Computed values

* Cu (Fm-3m), solute Mo on the (111) surface, unreconstructed, with the B step (close-packed, with a triangular microfacet), on the vicinal (332) surface with terraces 11.7 Å wide, one Mo per 7.6 Å of step, with Mo in place of a top-layer Cu atom at the step's foot: RPBE on rescaled PBEsol geometries (remark: relaxed with another moment than this method's) local magnetic moment on Mo 0.6 Bohr magnetons
* hexagonal Ru (ruthenium) (P6₃/mmc), Mo solute atom at the (0001) surface, close-packed A step with fourfold microfacet, stepped (011̄9) without reconstruction (A and B steps alternate, average terrace width 10.5 Å), substitutional Mo_Ru in the topmost layer at the terrace center, 8.1 Å of step per Mo: r2SCAN+rVV10 on rescaled PBEsol geometries local magnetic moment on Mo 0.0 Bohr magnetons
* tetragonal Ti₂N (dititanium nitride) (P4₂/mnm), molybdenum diffusing by the vacancy mechanism, substitutional on the Ti site, paired with V_Ti: r2SCAN Mo magnetic moment at the saddle point 0.18 Bohr magnetons, relaxation volume at the saddle point -1.7 Å^3, nearest molybdenum-nitrogen distance at the transition state 2.00 Å, nearest molybdenum-titanium distance at the transition state 2.53 Å